Calculated properties

Compound  Space group  System  Method  d(B–As) of the most stretched bond at compressive strain εc = 0% [Å]  d(B–As) of the most stretched bond at compressive strain εc = 0.8% [Å]  d(B–As) of the most stretched bond at compressive strain εc = 2% [Å]  d(B–As) of the most stretched bond at compressive strain εc = 4% [Å]  d(B–As) of the most stretched bond at compressive strain εc = 6% [Å]  d(B–As) of the most stretched bond at compressive strain εc = 8% [Å]
BAs  F-43m  in compression along [100], other stresses relaxed  r²SCAN  2.072  2.069  2.064  2.057  2.051  2.047